Computed values

harmonic transition-state theory on r²SCAN+rVV10//rev-vdW-DF2 gives AlH2Br* dissociation to AlHBr* + H* at the (110) surface of molybdenum (remark: the same calculation in rev-vdW-DF2 missed its lab check on barriers; a bond is so stretched that an adsorbate may be little more than its pieces) a log₁₀(k_−1/s⁻¹), reverse step, per site with θ = 1 for each reacting adsorbate, T = 300 °C of 10.4.

harmonic transition-state theory on optB88-vdW//rev-vdW-DF2 predicts that the reaction Ru(CH3C(O)CHC(CH2)O)(acac)(CO)2* → Ru(acac)(CO)2* + CH3C(O)CHC(CH2)O* on Ru(0001) precovered with 15.7 Si per nm² (1.59 nm² cell, acac: acetylacetonate) (remark: the same calculation in rev-vdW-DF2 missed its lab check on clean surfaces' barriers; the search may have missed a lower arrangement of the layer; the barrier may be far too high, as the top wasn't joined to the reactant; no saddle, as the path falls straight to the products; further bonds break past the saddle) has a log₁₀(k_−1/s⁻¹), reverse step, per site with θ = 1 for each reacting adsorbate, T = 300 °C of -9.8.

harmonic transition-state theory on optB88-vdW//rev-vdW-DF2 gives the elementary reaction AlH(CH3)2* → AlH(CH3)* + CH3* on the Al-terminated (001) surface of θ-phase CuAl2 with copper preadsorbed at 21.9 atoms/nm² (surface cell area 1.46 nm²) (remark: the same calculation in rev-vdW-DF2 missed its lab check on clean surfaces' barriers; the surface itself rearranges; a bond is so stretched that an adsorbate may be little more than its pieces; the layer rearranges into a lower form than its reference; an adsorbed state may be short-lived; the layer has a lower arrangement that the search missed; counts from the reactant's rearranged layer; the top may be too high, as its layer is in a higher form than the reactant's; the layer is metastable) a log₁₀(k_−1/s⁻¹), reverse step, per site with θ = 1 for each reacting adsorbate, T = 300 °C of 13.1.

harmonic transition-state theory on RPBE//rev-vdW-DF2 gives cleavage of iodine from surface-bound SiCl2I, with SiCl2 and I both staying adsorbed, on TaSi2(10-12) terminated by silicon (remark: the surface itself rearranges) a log₁₀(k_−1/s⁻¹), reverse step, per site with θ = 1 for each reacting adsorbate, T = 300 °C of 9.7.

harmonic transition-state theory on RPBE//rev-vdW-DF2 gives I2(ads) → 2 I(ads) on mixed-terminated (Al/Ni) NiAl(110) (remark: no saddle, as the path falls straight to the products; a reactant or product has no intact minimum) a log₁₀(k_−1/s⁻¹), reverse step, per site with θ = 1 for each reacting adsorbate, T = 300 °C of 5.5.

harmonic transition-state theory on r²SCAN+rVV10//rev-vdW-DF2 predicts that the reaction Ti(CH3)Cl3* → Ti(CH3)Cl2* + Cl* on Si-terminated C54-TiSi2(111) (remark: the same calculation in rev-vdW-DF2 missed its lab check on barriers; a pose that displaces a surface atom is lower) has a log₁₀(k_−1/s⁻¹), reverse step, per site with θ = 1 for each reacting adsorbate, T = 300 °C of 8.3.

harmonic transition-state theory on rev-vdW-DF2 gives Al(CH3)3Br* + ScBr2* → Al(CH3)2Br* + Sc(CH3)Br2* on Al3Sc(111) (Al/Sc termination) (remark: this method missed its lab check on barriers; the saddle is only one stage's, and another may be higher; DFT didn't follow the whole path) a log₁₀(k_−1/s⁻¹), reverse step, per site with θ = 1 for each reacting adsorbate, T = 300 °C of 5.8.

harmonic transition-state theory on optB88-vdW//rev-vdW-DF2 gives *Mo(NH3)Br2 → *MoBr2 + *NH3 on β-Mo2N(001) (Mo/N-terminated) (remark: the same calculation in rev-vdW-DF2 missed its lab check on barriers; the program warned about an electronic state) a log₁₀(k_−1/s⁻¹), reverse step, per site with θ = 1 for each reacting adsorbate, T = 300 °C of 4.8.

harmonic transition-state theory on r²SCAN+rVV10//rev-vdW-DF2 predicts that the splitting of Mo(PF3)4* into Mo(PF3)3* and PF3* on the tetragonal MoSi2(112) surface with silicon as the outermost layer (remark: the same calculation in rev-vdW-DF2 missed its lab check on barriers) has a log₁₀(k_−1/s⁻¹), reverse step, per site with θ = 1 for each reacting adsorbate, T = 300 °C of 4.0.

harmonic transition-state theory on r²SCAN+rVV10//rev-vdW-DF2 gives the reaction of adsorbed NH3 with adsorbed F to form adsorbed NH2 and adsorbed HF on the Si-terminated (111) facet of CoSi2 (remark: the same calculation in rev-vdW-DF2 missed its lab check on barriers) a log₁₀(k_−1/s⁻¹), reverse step, per site with θ = 1 for each reacting adsorbate, T = 300 °C of 9.1.

harmonic transition-state theory on r²SCAN+rVV10//rev-vdW-DF2 predicts that the reaction CH2NH* → CHNH* + H* on Al-terminated Al3Ta(110) (remark: the same calculation in rev-vdW-DF2 missed its lab check on barriers; a lower minimum than the products' lies just after the saddle) has a log₁₀(k_−1/s⁻¹), reverse step, per site with θ = 1 for each reacting adsorbate, T = 300 °C of 9.5.

harmonic transition-state theory on optB88-vdW//rev-vdW-DF2 predicts that dissociative splitting of O2(ads) to 2 O(ads) over Si-terminated NbSi2 (10-12) (remark: the same calculation in rev-vdW-DF2 missed its lab check on barriers; the surface itself rearranges; it probably has a faster way to split; no saddle, as the path falls straight to the products) has a log₁₀(k_−1/s⁻¹), reverse step, per site with θ = 1 for each reacting adsorbate, T = 300 °C of -32.6.

harmonic transition-state theory on r²SCAN+rVV10//rev-vdW-DF2 gives the reaction CH2CH* → CH2C* + H* on Si-terminated tetragonal WSi2(112) (remark: the same calculation in rev-vdW-DF2 missed its lab check on barriers; the surface itself rearranges; the barrier may be too low, as DFT didn't follow the whole path) a log₁₀(k_−1/s⁻¹), reverse step, per site with θ = 1 for each reacting adsorbate, T = 300 °C of 2.2.

harmonic transition-state theory on r²SCAN+rVV10//rev-vdW-DF2 gives *SiI3N(C(CH3)(NCH3))(CH3) → *Me-amd + *SiI3 on NiSi(111) (Ni/Si-term.) (Me-amd: N,N'-dimethylacetamidinate) (remark: the same calculation in rev-vdW-DF2 missed its lab check on barriers; a lower path, on which other bonds change too, may exist; only an estimate, as no saddle converged) a log₁₀(k_−1/s⁻¹), reverse step, per site with θ = 1 for each reacting adsorbate, T = 300 °C of -14.0 and a log10 of the reaction probability per gas-surface collision at 300 °C of -3.9.

harmonic transition-state theory on optB88-vdW//rev-vdW-DF2 gives the decomposition of surface-bound Ru(PF3)3 to surface-bound Ru(PF3)2 and PF3 on aluminum-terminated RuAl(100) (remark: the same calculation in rev-vdW-DF2 missed its lab check on barriers; an adsorbate has partly split; the barrier may be too low, as DFT didn't follow the whole path) a log₁₀(k_−1/s⁻¹), reverse step, per site with θ = 1 for each reacting adsorbate, T = 300 °C of -0.4.

harmonic transition-state theory on r²SCAN+rVV10//rev-vdW-DF2 gives HF(ads) → F(ads) + H(ads) on Rh(111) with 13.9 F atoms per nm² preadsorbed (surface cell area 1.01 nm²) (remark: the same calculation in rev-vdW-DF2 missed its lab check on clean surfaces' barriers; an adsorbed atom has sunk below the surface; the products may have a lower form, or attract; the slab's lower magnetic state isn't used) a log₁₀(k_−1/s⁻¹), reverse step, per site with θ = 1 for each reacting adsorbate, T = 300 °C of 12.5.

harmonic transition-state theory on rev-vdW-DF2 gives Al(C2H5)2* + CoCl2* → Al(C2H5)2Cl* + CoCl* on CoAl(110) (Al/Co termination) (remark: this method missed its lab check on barriers; the program warned about an electronic state; the saddle has no imaginary mode on a rigid slab; close to its periodic image, so may depend on the cell's size; the saddle is only one stage's, and another may be higher; the barrier may be too low, as DFT didn't follow the whole path; DFT didn't follow the whole path) a log₁₀(k_−1/s⁻¹), reverse step, per site with θ = 1 for each reacting adsorbate, T = 300 °C of 5.6.

harmonic transition-state theory on rev-vdW-DF2 predicts that SiH3SiHSiH3* → SiH3SiH* + SiH3* on Si-terminated RhSi(011) (MnP type, lattice parameters b < a < c) (remark: this method missed its lab check on barriers) has a log₁₀(k_−1/s⁻¹), reverse step, per site with θ = 1 for each reacting adsorbate, T = 300 °C of 3.0.

harmonic transition-state theory on rev-vdW-DF2 predicts that the reaction SiIN(C(CH3)(NCH3))(CH3)* → SiN(C(CH3)(NCH3))(CH3)* + I* on Ni-terminated δ-Ni2Si(100) (axes b < a < c) (remark: this method missed its lab check on barriers; the surface itself rearranges) has a log₁₀(k_−1/s⁻¹), reverse step, per site with θ = 1 for each reacting adsorbate, T = 300 °C of 6.6.

harmonic transition-state theory on r²SCAN+rVV10//rev-vdW-DF2 gives the reaction CpH* → (Cp)* + H* on Al-terminated Al3Ti(110) (remark: the same calculation in rev-vdW-DF2 missed its lab check on barriers; a lower minimum than the products' lies just after the saddle) a log₁₀(k_−1/s⁻¹), reverse step, per site with θ = 1 for each reacting adsorbate, T = 300 °C of 5.8.